DFT results

Within HSE06, hydrogen substituting for oxygen in ZnO (in the q = +1 charge state) (remark: rough, as an atom is too loosely held to be harmonic) is found to have a spring constant along the H–Zn axis for each of the 3 nearest Zn atoms of -0.7 eV/Å² and a k_stretch(H–Zn) for the 4th nearest Zn of -1.0 eV/Å².